First-principles data

With harmonic transition-state theory on r2SCAN+rVV10//rev-vdW-DF2, we obtain for the reaction SiH4* → SiH3* + H* on Si-terminated tetragonal MoSi2(112) precovered with 8.1 Cl per nm² (1.24 nm² cell) (remark: the same calculation in rev-vdW-DF2 missed its lab check on clean surfaces' barriers; the layer has a lower arrangement that the search missed; the surface itself rearranges; the layer rearranges into a higher form than its reference, and a lower one may exist; may include a further rebuilding of the surface; a lower path, on which other bonds change too, may exist) a log10 of the unblocked reaction probability per gas-surface encounter at 300 °C (no blocking by the layer) of -11.3. Calculations on CH3CH(CH3)OH* dissociation to CH3CH(CH2)OH* + H* on CH2CHCH2/Mo(110) with 2.7 CH2CHCH2 species/nm² (surface cell area 1.12 nm²) with harmonic transition-state theory on r2SCAN+rVV10//rev-vdW-DF2 (remark: the same calculation in rev-vdW-DF2 missed its lab check on clean surfaces' barriers; any barrier to entering the layer is left out; may be too fast, as any rise to the separated fragments isn't counted) yield a log10 of the unblocked reaction probability per gas-surface encounter at 300 °C (no blocking by the layer) of -5.7. Calculations on the dissociation of adsorbed RhCl(CO)2 into adsorbed Rh(CO)2 and Cl on B-precovered Rh(211) (10.3 B atoms per nm²) (surface cell area 1.07 nm²) with harmonic transition-state theory on RPBE//rev-vdW-DF2 (remark: may be too fast, as any rise to the separated fragments isn't counted) yield a log10 of the reactive sticking coefficient at 300 °C of 0.0. With harmonic transition-state theory on optB88-vdW//rev-vdW-DF2, we obtain for the reaction AlH(CH3)2* → Al(CH3)2* + H* on Al/Ni-terminated NiAl(110) precovered with 2.4 acac per nm² (1.64 nm² cell, acac: acetylacetonate) (remark: the same calculation in rev-vdW-DF2 missed its lab check on clean surfaces' barriers) a log10 of the unblocked reaction probability per gas-surface encounter at 300 °C (no blocking by the layer) of 0.0. With harmonic transition-state theory on RPBE//rev-vdW-DF2, we obtain for cleavage of Si2H6* into SiH3SiH2* + H* on a NbSi2(10-12) slab terminated by Si and pre-covered by 7.8 CH3 per nm² (surface cell area 1.53 nm²) (remark: the surface itself rearranges; the layer rearranges into a higher form than its reference, and a lower one may exist; may include a further rebuilding of the surface; any barrier to entering the layer is left out; only an estimate, as no saddle converged) a log10 of the unblocked reaction probability per gas-surface encounter at 300 °C (no blocking by the layer) of -14.0. Calculations on the reaction Al(C2H5)3* → Al(C2H5)2* + C2H5* on Al/Rh-terminated RhAl(110) precovered with 3.0 CH2CHCH2 per nm² (1.01 nm² cell) with harmonic transition-state theory on r2SCAN+rVV10//rev-vdW-DF2 (remark: the same calculation in rev-vdW-DF2 missed its lab check on clean surfaces' barriers; the barrier may be too high, as the path starts above the reactants' lowest state; no saddle was found on the path; may be too fast, as any rise to the separated fragments isn't counted) yield a log10 of the unblocked reaction probability per gas-surface encounter at 300 °C (no blocking by the layer) of -0.2. With harmonic transition-state theory on optB88-vdW//rev-vdW-DF2, we obtain for SiHCl3(a) → SiHCl2(a) + Cl(a) on Si-terminated TaSi2(10-12) predosed to a coverage of 6.5 I atoms/nm² (surface cell area 1.53 nm²) (remark: the same calculation in rev-vdW-DF2 missed its lab check on clean surfaces' barriers; the surface itself rearranges; the layer rearranges into a higher form than its reference, and a lower one may exist; the search may have missed a lower arrangement of the layer) a log10 of the unblocked reaction probability per gas-surface encounter at 300 °C (no blocking by the layer) of -26.4. Calculations on the reaction SiH3Cl* → SiH3* + Cl* on Si-terminated C54-TiSi2(111) precovered with 15.4 F per nm² (1.36 nm² cell) with harmonic transition-state theory on rev-vdW-DF2 (remark: this method missed its lab check on clean surfaces' barriers; the layer has a lower arrangement that the search missed; the barrier may be too high, as the path starts above the reactants' lowest state; the surface itself rearranges; counts from the reactant's rearranged layer; the top may be too high, as its layer is in a higher form than the reactant's; may include a further rebuilding of the surface) yield a log10 of the unblocked reaction probability per gas-surface encounter at 300 °C (no blocking by the layer) of -18.7. Calculations on the reaction SiH3N(CH3)2* → N(CH3)2* + SiH3* on Si-terminated IrSi(011) (axes b < a < c) precovered with 3.8 N(CH3)2 per nm² (surface cell area 1.57 nm²) with harmonic transition-state theory on rev-vdW-DF2 (remark: this method missed its lab check on clean surfaces' barriers; the layer rearranges into a higher form than its reference, and a lower one may exist; any barrier to entering the layer is left out; only an estimate, as no saddle converged; may be too fast, as any rise to the separated fragments isn't counted) yield a log10 of the unblocked reaction probability per gas-surface encounter at 300 °C (no blocking by the layer) of -4.8. With harmonic transition-state theory on rev-vdW-DF2, we obtain for the reaction Si2H6* → SiH3SiH2* + H* on Ni-terminated δ-Ni2Si(100) (axes b < a < c) precovered with 5.7 Cl per nm² (1.05 nm² cell) (remark: this method missed its lab check on clean surfaces' barriers; the barrier may be too high, as the path starts above the reactants' lowest state; the saddle has no imaginary mode on a rigid slab) a log10 of the unblocked reaction probability per gas-surface encounter at 300 °C (no blocking by the layer) of 0.0. With harmonic transition-state theory on r2SCAN+rVV10//rev-vdW-DF2, we obtain for the dissociation of adsorbed IrCl(CO)3 into adsorbed Ir(CO)3 and Cl on Zn-precovered Ir(111) (15.5 Zn atoms per nm²) (surface cell area 1.03 nm²) (remark: the same calculation in rev-vdW-DF2 missed its lab check on clean surfaces' barriers; DFT didn't follow the whole path; may be too fast, as any rise to the separated fragments isn't counted) a log10 of the reactive sticking coefficient at 300 °C of 0.0. With harmonic transition-state theory on optB88-vdW//rev-vdW-DF2, we obtain for the elementary step Al(N(CH3)2)3(ads) → Al(N(CH3)2)2(ads) + N(CH3)2(ads) on F-precovered RuAl(100) (Al termination, 11.2 F nm⁻²) (surface cell area 1.61 nm²) (remark: the same calculation in rev-vdW-DF2 missed its lab check on clean surfaces' barriers; the barrier may be too high, as the path starts above the reactants' lowest state; the layer rearranges into a higher form than its reference, and a lower one may exist; the search may have missed a lower arrangement of the layer; any barrier to entering the layer is left out; may be too fast, as any rise to the separated fragments isn't counted) a log10 of the unblocked reaction probability per gas-surface encounter at 300 °C (no blocking by the layer) of 0.0. With harmonic transition-state theory on RPBE//rev-vdW-DF2, we obtain for the decomposition of HCOOH* to CHOH* + O* over Ru(0001) in the presence of coadsorbed cyclopentadienyl (Cp) at 1.3 nm⁻² (surface cell area 1.59 nm²) (remark: any barrier to entering the layer is left out) a log10 of the unblocked reaction probability per gas-surface encounter at 300 °C (no blocking by the layer) of -12.4. With harmonic transition-state theory on optB88-vdW//rev-vdW-DF2, we obtain for the reaction MoF6* → MoF5* + F* on Si-terminated Mo3Si(110) precovered with 14.8 H per nm² (1.35 nm² cell) (remark: the same calculation in rev-vdW-DF2 missed its lab check on clean surfaces' barriers; any barrier to entering the layer is left out; may be too fast, as any rise to the separated fragments isn't counted) a log10 of the unblocked reaction probability per gas-surface encounter at 300 °C (no blocking by the layer) of 0.0. Calculations on the decomposition of WO2Cl2* to WO2Cl* + Cl* over silicon-terminated tetragonal WSi2(112) with preadsorbed iodine (5.6 atoms/nm²) (surface cell area 1.24 nm²) with harmonic transition-state theory on optB88-vdW//rev-vdW-DF2 (remark: the same calculation in rev-vdW-DF2 missed its lab check on clean surfaces' barriers; the saddle has no imaginary mode on a rigid slab; the surface itself rearranges; counts from the reactant's rearranged layer; the top may be too high, as its layer is in a higher form than the reactant's; may include a further rebuilding of the surface; may be too fast, as any rise to the separated fragments isn't counted) yield a log10 of the unblocked reaction probability per gas-surface encounter at 300 °C (no blocking by the layer) of -0.9. Calculations on the reaction AlH(CH3)2* → AlH(CH3)* + CH3* on Al-terminated Al3Ti(110) precovered with 10.0 Cl per nm² (1.4 nm² cell) with harmonic transition-state theory on r2SCAN+rVV10//rev-vdW-DF2 (remark: the same calculation in rev-vdW-DF2 missed its lab check on clean surfaces' barriers; the layer has a lower arrangement that the search missed; the surface itself rearranges; may include a further rebuilding of the surface; any barrier to entering the layer is left out; only an estimate, as no saddle converged) yield a log10 of the unblocked reaction probability per gas-surface encounter at 300 °C (no blocking by the layer) of -4.8. Calculations on SiH3CH3* → CH3* + SiH3* on Si-terminated CoSi2(111) with 6.3 CH2CHCH2 nm⁻² preadsorbed (surface cell area 1.12 nm²) with harmonic transition-state theory on optB88-vdW//rev-vdW-DF2 (remark: the same calculation in rev-vdW-DF2 missed its lab check on clean surfaces' barriers; the barrier may be too high, as the path starts above the reactants' lowest state; a structure isn't fully relaxed; the surface itself rearranges; the layer rearranges into a higher form than its reference, and a lower one may exist; the search may have missed a lower arrangement of the layer; the barrier may be too low, as DFT didn't follow the whole path) yield a log10 of the unblocked reaction probability per gas-surface encounter at 300 °C (no blocking by the layer) of -28.5. Calculations on the reaction NiCp(NO)* → Ni(NO)* + (Cp)* on Ni/Si-terminated NiSi(111) precovered with 2.6 Si per nm² (surface cell area 1.16 nm²) with harmonic transition-state theory on r2SCAN+rVV10//rev-vdW-DF2 (remark: the same calculation in rev-vdW-DF2 missed its lab check on clean surfaces' barriers; the path may rise further; only an estimate, as no saddle converged; may be too fast, as any rise to the separated fragments isn't counted) yield a log10 of the reactive sticking coefficient at 300 °C of 0.0. Calculations on cleavage of SiH2Cl2* into SiH2Cl* + Cl* on a NiSi2(111) slab terminated by Si and pre-covered by 1.7 PF3 per nm² (surface cell area 1.15 nm²) with harmonic transition-state theory on optB88-vdW//rev-vdW-DF2 (remark: the same calculation in rev-vdW-DF2 missed its lab check on clean surfaces' barriers; any barrier to entering the layer is left out; only an estimate, as no saddle converged) yield a log10 of the unblocked reaction probability per gas-surface encounter at 300 °C (no blocking by the layer) of -3.6. Calculations on the reaction Al(CH3)3* → Al(CH3)2* + CH3* on Al-terminated Al3Ta(110) precovered with 7.2 Br per nm² (1.4 nm² cell) with harmonic transition-state theory on rev-vdW-DF2 (remark: this method missed its lab check on clean surfaces' barriers; the layer has a lower arrangement that the search missed; the surface itself rearranges; counts from the reactant's rearranged layer; may include a further rebuilding of the surface; any barrier to entering the layer is left out) yield a log10 of the unblocked reaction probability per gas-surface encounter at 300 °C (no blocking by the layer) of -6.4. With harmonic transition-state theory on optB88-vdW//rev-vdW-DF2, we obtain for CoH(PF3)4* → Co(PF3)4* + H* on I-precovered Co/Si-terminated CoSi(100) (3.8 I/nm²) (surface cell area 1.56 nm²) (remark: the same calculation in rev-vdW-DF2 missed its lab check on clean surfaces' barriers; the search may have missed a lower arrangement of the layer; any barrier to entering the layer is left out; may be too fast, as any rise to the separated fragments isn't counted) a log10 of the unblocked reaction probability per gas-surface encounter at 300 °C (no blocking by the layer) of -3.0. Calculations on the reaction Pt(CH3)2(cod)* → Pt(CH2)(CH3)(cod)* + H* on Pt(111) (cod: 1,5-cyclooctadiene) with harmonic transition-state theory on RPBE//rev-vdW-DF2 (remark: it probably has a faster way to split) yield a log10 of the reactive sticking coefficient at 300 °C of -16.3. With harmonic transition-state theory on optB88-vdW//rev-vdW-DF2, we obtain for the reaction AlH(CH3)2* → AlH(CH3)* + CH3* on Al-terminated γ-TiAl(110) precovered with 3.7 CH3CH(CH3)O per nm² (surface cell area 1.37 nm²) (remark: the same calculation in rev-vdW-DF2 missed its lab check on clean surfaces' barriers; the layer rearranges into a higher form than its reference, and a lower one may exist; the search may have missed a lower arrangement of the layer; the barrier may be far too high, as the top wasn't joined to the reactant; any barrier to entering the layer is left out; no saddle, as the path falls straight to the products; further bonds break past the saddle) a log10 of the unblocked reaction probability per gas-surface encounter at 300 °C (no blocking by the layer) of -1.1.